Simulation summary

a-InGaZnO4 (cooling rate 3 K/ps), O atom (bonded to 2 Ga and 1 Zn at 1.84 to 1.97 Å), defect-free, melt-quenched sample 4 / LAK on r2SCAN geometries (remark: such values missed their lab check; a learned potential made the glass) / ¹⁷O C_Q 5.23 MHz
non-crystalline In–Ga–Zn oxide with [In]:[Ga]:[Zn] = 4:1:1, O atom (bonded to 1 In and 2 Ga at 1.88 to 2.14 Å), defect-free, melt-quenched sample 4 / r2SCAN (remark: such values missed their lab check; a learned potential made the glass) / ¹⁷O C_Q 4.27 MHz / quadrupolar asymmetry parameter ηQ 0.83
amorphous In-Ga-O with In:Ga = 1:1, O atom (bonded to 2 In and 1 Ga at 1.83 to 2.13 Å), defect-free, melt-quenched sample 3 / HSE06 on r2SCAN geometries (remark: such values missed their lab check; a learned potential made the glass) / ¹⁷O C_Q 5.68 MHz
non-crystalline In–Ga–Zn oxide with [In]:[Ga]:[Zn] = 1:2:1, O atom (bonded to 1 In and 2 Ga; 2.79 Å from the defect) at interstitial H (charge -1; as a hydroxyl; nearest metals Ga at 2.3 Å, In at 2.5 Å, Ga at 2.6 Å, In at 2.8 Å and Ga at 2.9 Å) / r2SCAN (remark: such values missed their lab check; a learned potential made the glass; it may ionize in a larger cell; metals trap two of the electrons, and in HSE06 such forms are almost never as stable as charge +1; includes a lasting rearrangement of the glass) / ¹⁷O C_Q 5.68 MHz / quadrupolar asymmetry parameter ηQ 0.26
amorphous In-Ga-Zn oxide (In:Ga:Zn = 2:1:2), O atom (bonded to 2 In and 2 Zn at 1.90 to 2.29 Å), defect-free, quenched sample 1 / r2SCAN (remark: such values missed their lab check; a learned potential made the glass) / ¹⁷O C_Q 2.06 MHz / quadrupolar asymmetry parameter ηQ 0.81
non-crystalline In–Ga–Zn oxide with [In]:[Ga]:[Zn] = 10:1:1, O atom (bonded to 2 In and 1 Ga; 3.78 Å from the defect) at an O vacancy holding two H (charge +2; as one H on metal and a hydroxyl; the missing O was bonded to 3 In and 1 Zn; nearest metals In at 1.9 Å, In at 2.3 Å, Zn at 2.6 Å, In at 2.8 Å and In at 3.4 Å) / HSE06 on r2SCAN geometries (remark: such values missed their lab check; a learned potential made the glass) / ¹⁷O C_Q 4.85 MHz
non-crystalline In–Ga–Zn oxide with [In]:[Ga]:[Zn] = 1:3:2, O atom (bonded to 3 Ga; 3.12 Å from the defect) at an O vacancy holding one H (charge -1; as H on metal; the missing O was bonded to 2 Ga and 1 Zn; nearest metals Zn at 1.9 Å, Ga at 2.0 Å, Ga at 2.7 Å, Ga at 3.2 Å and In at 3.4 Å) / r2SCAN (remark: such values missed their lab check; a learned potential made the glass; metals trap two of the electrons, and in HSE06 such forms are almost never as stable as charge +1) / ¹⁷O C_Q 5.11 MHz / quadrupolar asymmetry parameter ηQ 0.14
amorphous In-Ga-O with In:Ga = 3:1, O atom (bonded to 2 In and 1 Ga; 3.12 Å from the defect) at interstitial H (charge +1; as a hydroxyl; nearest metals In at 2.8 Å, Ga at 2.9 Å, In at 2.9 Å, In at 3.1 Å and In at 3.1 Å) / LAK on r2SCAN geometries (remark: such values missed their lab check; a learned potential made the glass; includes a lasting rearrangement of the glass; the sign means little, as η is near 1) / ¹⁷O C_Q 4.36 MHz
amorphous In-Ga-Zn oxide (In:Ga:Zn = 2:2:1), O atom (bonded to 2 Ga and 1 Zn at 1.80 to 1.96 Å), defect-free, quenched sample 8 / r2SCAN with semicore states (remark: such values missed their lab check; a learned potential made the glass) / ¹⁷O C_Q 5.59 MHz
non-crystalline In–Ga–Zn oxide with [In]:[Ga]:[Zn] = 4:2:3, O atom (bonded to 1 In and 2 Ga; 3.01 Å from the defect) at an O vacancy holding one H (charge -1; as H on metal; the missing O was bonded to 3 In; nearest metals In at 1.4 Å, In at 2.1 Å, In at 2.3 Å, Zn at 2.9 Å and Zn at 3.3 Å) / r2SCAN (remark: such values missed their lab check; a learned potential made the glass; it may ionize in a larger cell; metals trap two of the electrons, and in HSE06 such forms are almost never as stable as charge +1) / ¹⁷O C_Q 5.45 MHz / quadrupolar asymmetry parameter ηQ 0.39
amorphous Ga-Zn-O with Ga:Zn = 1:5, O atom (bonded to 4 Zn; 2.50 Å from the defect) at an O vacancy holding one H (charge -1; as H on metal; the missing O was bonded to 4 Zn; nearest metals Zn at 1.7 Å, Zn at 2.1 Å, Zn at 2.2 Å, Zn at 2.7 Å and Ga at 3.1 Å) / LAK on r2SCAN geometries (remark: such values missed their lab check; a learned potential made the glass; it may ionize in a larger cell; metals trap two of the electrons, and in HSE06 such forms are almost never as stable as charge +1) / ¹⁷O C_Q 2.74 MHz
amorphous In-Ga-Zn oxide (In:Ga:Zn = 1:3:6), O atom (bonded to 1 Ga and 3 Zn at 1.86 to 2.09 Å), defect-free, quenched sample 1 / HSE06 on r2SCAN geometries (remark: such values missed their lab check; a learned potential made the glass) / ¹⁷O C_Q -2.39 MHz
amorphous In-Ga-O with In:Ga = 2:1, O atom (bonded to 2 In and 1 Ga; 2.22 Å from the defect) at interstitial H (charge -1; as a hydroxyl; nearest metals In at 2.4 Å, In at 2.5 Å, In at 2.6 Å, Ga at 2.8 Å and In at 3.1 Å) / HSE06 on r2SCAN geometries (remark: such values missed their lab check; a learned potential made the glass; the structure isn't a minimum in HSE06; it may ionize in a larger cell; metals trap two of the electrons, and in HSE06 such forms are almost never as stable as charge +1) / ¹⁷O C_Q 5.01 MHz
non-crystalline In–Ga–Zn oxide with [In]:[Ga]:[Zn] = 3:1:2, O atom (bonded to 2 In and 2 Zn; 3.66 Å from the defect) at an O vacancy (charge +2; the missing O was bonded to 1 In, 2 Ga and 1 Zn; nearest metals Zn at 2.0 Å, In at 2.1 Å, Ga at 2.2 Å, Ga at 2.3 Å and In at 3.7 Å) / HSE06 on r2SCAN geometries (remark: such values missed their lab check; a learned potential made the glass; includes a lasting rearrangement of the glass; the sign means little, as η is near 1) / ¹⁷O C_Q 2.44 MHz
am-In2O3, O atom (bonded to 3 In; 3.03 Å from the defect) at an O vacancy (charge +2; the missing O was bonded to 3 In; nearest metals In at 2.2 Å, In at 2.4 Å, In at 2.6 Å, In at 3.2 Å and In at 3.6 Å) / LAK on r2SCAN geometries (remark: such values missed their lab check; a learned potential made the glass) / ¹⁷O C_Q 5.17 MHz